Simulation summary

linear response in LDA run on LaPd3S4 in Pm-3n finished: maximum Stoner factor = 0.35